Calculations on the reaction Ru(EtCp)(dmpd)* → Ru(EtCp)* + dmpd* on Ru(0001) precovered with 10.1 H per nm² (1.59 nm² cell, dmpd: 2,4-dimethylpentadienyl) with RPBE//rev-vdW-DF2 (remark: the search may have missed a lower arrangement of the layer; only an estimate, as no saddle converged; further bonds break past the saddle; the reactant is unbound in this method, so this means little) yield an intrinsic activation energy of the surface step, from the adsorbed reactant of 1.26 eV.

Calculations on Al(C$_{2}$H$_{5}$)$_{3}$* → Al(C$_{2}$H$_{5}$)$_{2}$* + C$_{2}$H$_{5}$* on Al-terminated θ-CuAl$_{2}$(001) with 21.9 preadsorbed Cu atoms per nm² (surface cell area 1.46 nm²) with optB88-vdW//rev-vdW-DF2 (remark: the same calculation in rev-vdW-DF2 missed its lab check on clean surfaces' barriers; the surface itself rearranges; the layer rearranges into a lower form than its reference; an adsorbed state may be short-lived; the layer has a lower arrangement that the search missed; counts from the reactant's rearranged layer; the layer is metastable) yield an intrinsic activation energy of the surface step, from the adsorbed reactant of 0.30 eV.

Calculations on the surface reaction cyclo[CH$_{2}$CH$_{2}$CH$_{2}$CH$_{2}$CH](ads) → cyclo[CH$_{2}$CH$_{2}$CH$_{2}$CHCH](ads) + H(ads) on TiN(100) with mixed N/Ti termination with optB88-vdW//rev-vdW-DF2 (remark: the same calculation in rev-vdW-DF2 missed its lab check) yield an intrinsic activation energy of the surface step, from the adsorbed reactant of 1.08 eV.

With optB88-vdW//rev-vdW-DF2, we obtain for the reaction CCCHO* → CHCC* + O* on Rh(211) (remark: the same calculation in rev-vdW-DF2 missed its lab check) an intrinsic activation energy of the surface step, from the adsorbed reactant of 1.05 eV.

Calculations on the surface reaction C$_{2}$H$_{5}$_ads → CH$_{3}$_ads + CH$_{2}$_ads on TaSi$_{2}$(10$\bar{1}$2), Si termination with rev-vdW-DF2 (remark: this method missed its lab check) yield an intrinsic activation energy of the surface step, from the adsorbed reactant of 1.82 eV.

With RPBE//rev-vdW-DF2, we obtain for BHN(CH$_{3}$)$_{2}$* dissociation into N(CH$_{3}$)$_{2}$* and BH* on Mo(110) an intrinsic activation energy of the surface step, from the adsorbed reactant of 1.36 eV.

With r²SCAN+rVV10//rev-vdW-DF2, we obtain for CHOH(a) → HCO(a) + H(a) on the Ir(211) facet (remark: the same calculation in rev-vdW-DF2 missed its lab check) an intrinsic activation energy of the surface step, from the adsorbed reactant of 0.72 eV.

With RPBE//rev-vdW-DF2, we obtain for CH$_{3}$CH(CH$_{2}$)CH$_{3}$ transfer from adsorbed Ti(CH$_{3}$CH(CH$_{2}$)CH$_{3}$)Br$_{3}$ to the Al-terminated Al$_{3}$Ti(110) surface to leave adsorbed TiBr$_{3}$ an intrinsic activation energy of the surface step, from the adsorbed reactant of 0.31 eV.

Calculations on the reaction Co(acac)3* → Co(CH3C(O)CHC(CH2)O)(acac)2* + H* on Co/Si-terminated CoSi(100) (acac: acetylacetonate) with rev-vdW-DF2 (remark: this method missed its lab check) yield an intrinsic activation energy of the surface step, from the adsorbed reactant of 0.73 eV and a transition-state energy relative to the gas-phase reactant of -1.43 eV.

With rev-vdW-DF2, we obtain for the reaction Al(MeCp)(CH3)2* → Al(MeCp)(CH3)* + CH3* on Al/Sc-terminated Al3Sc(111) (remark: this method missed its lab check) an intrinsic activation energy of the surface step, from the adsorbed reactant of 0.48 eV and a transition-state energy relative to the gas-phase reactant of -1.05 eV.

With r²SCAN+rVV10//rev-vdW-DF2, we obtain for cleavage of fluorine from surface-bound SiHF$_{2}$, with SiHF and F both staying adsorbed, on CoSi$_{2}$(111) terminated by silicon (remark: the same calculation in rev-vdW-DF2 missed its lab check) an intrinsic activation energy of the surface step, from the adsorbed reactant of 0.47 eV.

Calculations on the loss of I from Al(N(CH$_{3}$)$_{2}$)2I* to form Al(N(CH$_{3}$)$_{2}$)2* + I* on the Al-terminated (110) facet of γ-phase TiAl with RPBE//rev-vdW-DF2 yield an intrinsic activation energy of the surface step, from the adsorbed reactant of 0.21 eV and a transition-state energy relative to the gas-phase reactant of -1.19 eV.

Calculations on the reaction Nb(cyclo[CCHCHCHCH])(CO)4* → Nb(CO)4* + cyclo[CCHCHCHCH]* on Si-terminated NbSi2(10-12) with RPBE//rev-vdW-DF2 (remark: the surface itself rearranges) yield an intrinsic activation energy of the surface step, from the adsorbed reactant of 0.48 eV.

Calculations on the reaction Co(EtCp)* → Co(cyclo[C(CHCH3)CHCHCHCH])* + H* on Al/Co-terminated CoAl(110) with RPBE//rev-vdW-DF2 (remark: the program warned about an electronic state) yield an intrinsic activation energy of the surface step, from the adsorbed reactant of 0.89 eV.

With optB88-vdW//rev-vdW-DF2, we obtain for the reaction cyclo[CH2CH2CH2CHCH2CH2CHCH]* → cod* + H* on Al/Ir-terminated IrAl(110) (cod: 1,5-cyclooctadiene) (remark: the same calculation in rev-vdW-DF2 missed its lab check; the barrier may be too low, as DFT didn't follow the whole path) an intrinsic activation energy of the surface step, from the adsorbed reactant of 0.78 eV.

With optB88-vdW//rev-vdW-DF2, we obtain for loss of hydrogen to the surface, cyclo[C(CH$_{2}$CH$_{3}$)(SiH$_{3}$)CHCHCHCH]* → cyclo[C(CH$_{2}$CH$_{3}$)(SiH$_{2}$)CHCHCHCH]* + H*, on Ni-terminated δ-Ni$_{2}$Si(100) (axes b < a < c) (remark: the same calculation in rev-vdW-DF2 missed its lab check; it probably has a faster way to split) an intrinsic activation energy of the surface step, from the adsorbed reactant of 0.03 eV and a transition-state energy relative to the gas-phase reactant of -2.84 eV.